Calculated properties

With DFT (PBEsol), we obtain for an isolated sheet of VReS₄ (at the lattice parameters of MoReS₄) an electron affinity of 4.75 eV.